First-principles data

Q: What does r2SCAN+rVV10//rev-vdW-DF2 give for the reaction CoCp(CO)2* → Co(CO)2* + (Cp)* on Si-terminated CoSi2(111) precovered with 8.1 H per nm² (1.49 nm² cell) (remark: the same calculation in rev-vdW-DF2 missed its lab check on clean surfaces' barriers; the layer has a lower arrangement that the search missed; DFT didn't follow the whole path)?
A: The reaction barrier measured from the adsorbed reactant is 0.82 eV and the transition-state energy referenced to the vapor-phase reactant is -0.44 eV.

Q: What does r2SCAN+rVV10//rev-vdW-DF2 give for HCHO* → HCO* + H* on Mo(110) precovered with 1.8 CH2CHCHCH2/nm² (1.12 nm² surface supercell) (remark: the same calculation in rev-vdW-DF2 missed its lab check on clean surfaces' barriers; the layer has a lower arrangement that the search missed)?
A: The reaction barrier measured from the adsorbed reactant is 0.42 eV, the E_a of the reverse step, with the products adsorbed apart as the reference is 1.09 eV and the ΔE_a,app (covered − clean), with gas-phase reference states is -0.06 eV.

Task: estimate the RPBE//rev-vdW-DF2 result for O2* → 2 O* on CO-precovered Ir(111) (7.8 CO/nm²) (1.03 nm² surface supercell).
Answer: reaction barrier measured from the adsorbed reactant 0.20 eV, E_a of the reverse step, with the products adsorbed apart as the reference 2.16 eV and ΔE_a,app (covered − clean), with gas-phase reference states 0.67 eV

Task: estimate the r2SCAN+rVV10//rev-vdW-DF2 result for the reaction Ni(acac)2* → Ni(CH3C(O)CHC(CH2)O)(acac)* + H* on Al-terminated Ni2Al3(10-11) (acac: acetylacetonate) (remark: the same calculation in rev-vdW-DF2 missed its lab check).
Answer: reaction barrier measured from the adsorbed reactant 0.98 eV and transition-state energy referenced to the vapor-phase reactant -4.73 eV